Crystal & System & Theory & Remark & Result \\
\hline
amorphous mixed oxide of indium, gallium and zinc in the atomic proportions 2:1:3 & Ga atom (bonded to 4 O; 3.62 Å from the defect) at interstitial H (charge +1; as a hydroxyl; nearest metals In at 2.5 Å, In at 2.7 Å, In at 2.8 Å, Zn at 2.9 Å and Zn at 3.1 Å) & LAK on r²SCAN geometries & such values missed their lab check; a learned potential made the glass & C_Q (e²qQ/h) of ⁷¹Ga 12.4 MHz \\
amorphous GeS2 & reaction S-S + CH3OH → S-OCH3 + H-S of one molecule with one S-S bond, at one 2.05 Å bond picked as typical, with the attacked S bonded to 1 S and 1 Ge, and the leaving S to 1 S and 1 Ge at an angle of 101° to the bond & PBE0-D3(BJ) on r²SCAN+rVV10 geometries & not checked against measurements; a learned potential made the glass & pre-reactive complex energy relative to the separated reactants (free molecule and empty glass) -0.27 eV \\